We ran RPBE on a Sb adatom on Ti(0001) (remark: not checked against measurements) and found that its energy of adsorption from the free atom (negative for stable adsorption) is -3.954 eV.